According to rVV10, monoclinic C4H6 in No. 12 (under biaxial strain of -1.5% in the (001) plane) has an effective mass of electrons of 0.68 m₀.

In the lab, unstrained WO3 (P21/c) shows an electron mass of 0.9 m_e (298 K, approximate value). According to r2SCAN meta-GGA, beta-WO3 in No. 60 (+3.6% uniaxial deformation along [001]) has an effective mass of electrons of 0.41 m₀.

According to r²SCAN+D3(BJ), monoclinic W4Te3Se5 in No. 8 (remark: doubtful) has an effective mass of electrons of 0.50 m₀.

At the rMGGAC level, triclinic C20H20S2 in No. 2 (at 2 GPa) (remark: doubtful) shows an effective mass of electrons of 2.44 m₀.

At the mTASK level, Hf2Zr2S7Se in P3m1 shows an effective mass of electrons of 0.71 m₀.

At the SCAN level, rhombohedral InGaAl3P5 in No. 160 (under biaxial strain of +3.6% in the (0001) plane) shows an effective mass of electrons of 0.17 m₀.

According to HSE06 hybrid DFT, tetragonal PbTiO3 in P4mm (+2.25% shear strain between [110] and [001]) (remark: doubtful) has an effective mass of electrons of 1.01 m₀.

According to DFT (PBEsol), rhombohedral MgBe4SSe4 in No. 160 (+3% (10-10) biaxial strain, out-of-plane dimension fixed) (remark: doubtful) has an effective mass of electrons of 0.39 m₀.